Simulation summary

Within AM05, orthorhombic Rh3AgB4 in Pmm2 (remark: doubtful: it includes the strain energy of another functional's geometry) is found to have a formation enthalpy of 0.0 eV atom⁻¹.